Experimentally, ScP3O9 (I-43d) has a density of 2.53 g/cm³ (calculated from X-ray cell).
Q: What does r2SCAN give for scandium metaphosphate (ScP₃O₉) (Cc)?
A: The crystallographic density Dx is 2.70 g/cm3, the formation energy with respect to competing phases is 8 meV atom⁻¹ and the crystal binding energy relative to isolated atoms is 5.74 eV per atom.

Experiment gives K2ThO3 (C2/c) a density of 5.4 g/cm³ (monoclinic, Li2TiO3 type, experimental density).
Q: What does r²SCAN+rVV10 give for K2ThO3 (C2/c)?
A: The crystallographic density Dx is 5.42 g/cm3, the formation energy with respect to competing phases is -84 meV atom⁻¹ and the crystal binding energy relative to isolated atoms is 5.62 eV per atom.

Q: What does r2SCAN give for MgCdO₂ (P3m1)?
A: The crystallographic density Dx is 5.00 g/cm3, the formation energy with respect to competing phases is 144 meV atom⁻¹ and the crystal binding energy relative to isolated atoms is 4.09 eV per atom.

Experimentally, Ca2SiO4 (Pnma) has a density of 2.99 g/cm³ (calcio-olivine, typical value for natural mineral).
Q: What does r2SCAN give for calcio-olivine (dicalcium silicate)?
A: The crystallographic density Dx is 2.98 g/cm3, the formation energy with respect to competing phases is -24 meV atom⁻¹ and the crystal binding energy relative to isolated atoms is 6.21 eV per atom.